DFT results

Calculations on mobile electrons in 3C-silicon carbide in F4̄3m, cubic with r²SCAN+SOC yield a Seebeck coefficient α for a doping density of 1e+18/cm³ at room temperature of -442 μV/K, a Seebeck coefficient α for a doping density of 1e+19/cm³ at room temperature of -248 μV/K, a Seebeck coefficient α for a doping density of 1e+20/cm³ at room temperature of -89 μV/K and a Seebeck coefficient α for a doping density of 1e+21/cm³ at room temperature of -21 μV/K. With r²SCAN+SOC, we obtain for electrons in Cu3PS4 in Pmn21 a Seebeck coefficient α for a doping density of 1e+18/cm³ at room temperature of -613 μV/K, a Seebeck coefficient α for a doping density of 1e+19/cm³ at room temperature of -417 μV/K, a Seebeck coefficient α for a doping density of 1e+20/cm³ at room temperature of -232 μV/K and a Seebeck coefficient α for a doping density of 1e+21/cm³ at room temperature of -77 μV/K. With r²SCAN+SOC, we obtain for holes in K4CdAs2 in R-3m (remark: The undoped crystal's own electrons and holes change the coefficient by 10 μV/K or more up to 10¹⁹ per cm³ at 900 K, and the second set's often at heavier doping and lower temperature too. Those values, of which some even have their sign reversed, hang on the gap, and on giving electrons and holes the same relaxation time. r2SCAN usually makes a gap too narrow. HSE06 gives these bands a gap of 1.28 eV) a Seebeck coefficient α for a doping density of 1e+18/cm³ at room temperature of 743 μV/K, a Seebeck coefficient α for a doping density of 1e+19/cm³ at room temperature of 544 μV/K, a Seebeck coefficient α for a doping density of 1e+20/cm³ at room temperature of 347 μV/K and a Seebeck coefficient α for a doping density of 1e+21/cm³ at room temperature of 153 μV/K. With r²SCAN+SOC, we obtain for mobile electrons in BaF₆Se in R3̄m, rhombohedral a Seebeck coefficient α for a doping density of 1e+18/cm³ at room temperature of -707 μV/K, a Seebeck coefficient α for a doping density of 1e+19/cm³ at room temperature of -509 μV/K, a Seebeck coefficient α for a doping density of 1e+20/cm³ at room temperature of -314 μV/K and a Seebeck coefficient α for a doping density of 1e+21/cm³ at room temperature of -136 μV/K. Calculations on mobile electrons in MgO₂Zn in I4̄2d, tetragonal with r²SCAN+SOC yield a Seebeck coefficient α for a doping density of 1e+18/cm³ at room temperature of -342 μV/K, a Seebeck coefficient α for a doping density of 1e+19/cm³ at room temperature of -159 μV/K and a Seebeck coefficient α for a doping density of 1e+20/cm³ at room temperature of -44 μV/K. Calculations on mobile electrons in KLiO₅Si₂ in P2₁, monoclinic with r²SCAN+SOC yield a Seebeck coefficient α for a doping density of 1e+18/cm³ at room temperature of -406 μV/K, a Seebeck coefficient α for a doping density of 1e+19/cm³ at room temperature of -215 μV/K and a Seebeck coefficient α for a doping density of 1e+20/cm³ at room temperature of -69 μV/K. With r²SCAN+SOC, we obtain for hole carriers in AlLa₃O₆ in Cmc2₁, orthorhombic a Seebeck coefficient α for a doping density of 1e+18/cm³ at room temperature of 682 μV/K, a Seebeck coefficient α for a doping density of 1e+19/cm³ at room temperature of 484 μV/K, a Seebeck coefficient α for a doping density of 1e+20/cm³ at room temperature of 287 μV/K and a Seebeck coefficient α for a doping density of 1e+21/cm³ at room temperature of 105 μV/K. Calculations on mobile electrons in InO₆SbTi in P3̄1c, trigonal with r²SCAN+SOC yield a Seebeck coefficient α for a doping density of 1e+18/cm³ at room temperature of -519 μV/K, a Seebeck coefficient α for a doping density of 1e+19/cm³ at room temperature of -332 μV/K, a Seebeck coefficient α for a doping density of 1e+20/cm³ at room temperature of -198 μV/K and a Seebeck coefficient α for a doping density of 1e+21/cm³ at room temperature of -122 μV/K. With r²SCAN+SOC, we obtain for electrons in In7AlP8 in F-43m a Seebeck coefficient α for a doping density of 1e+18/cm³ at room temperature of -214 μV/K, a Seebeck coefficient α for a doping density of 1e+19/cm³ at room temperature of -72 μV/K and a Seebeck coefficient α for a doping density of 1e+20/cm³ at room temperature of -28 μV/K. With HSE06+SOC, we obtain for electrons in half-Heusler HfRhSb in F-43m a Seebeck coefficient α for a doping density of 1e+18/cm³ at room temperature of -640 μV/K, a Seebeck coefficient α for a doping density of 1e+19/cm³ at room temperature of -442 μV/K, a Seebeck coefficient α for a doping density of 1e+20/cm³ at room temperature of -247 μV/K and a Seebeck coefficient α for a doping density of 1e+21/cm³ at room temperature of -85 μV/K. With r²SCAN+SOC, we obtain for mobile electrons in As₄Cd₂SiSn in I4̄, tetragonal (remark: The undoped crystal's own electrons and holes change the coefficient by 10 μV/K or more up to 10¹⁸ per cm³ at 900 K, and the second set's often at heavier doping and lower temperature too. Those values hang on the gap, and on giving electrons and holes the same relaxation time. r2SCAN usually makes a gap too narrow. HSE06 gives these bands a gap of 0.89 eV) a Seebeck coefficient α for a doping density of 1e+18/cm³ at room temperature of -134 μV/K and a Seebeck coefficient α for a doping density of 1e+19/cm³ at room temperature of -43 μV/K. With HSE06+SOC, we obtain for electrons in Ag3Cu3P2S8 in P1 a Seebeck coefficient α for a doping density of 1e+18/cm³ at room temperature of -320 μV/K, a Seebeck coefficient α for a doping density of 1e+19/cm³ at room temperature of -142 μV/K, a Seebeck coefficient α for a doping density of 1e+20/cm³ at room temperature of -44 μV/K and a Seebeck coefficient α for a doping density of 1e+21/cm³ at room temperature of -45 μV/K.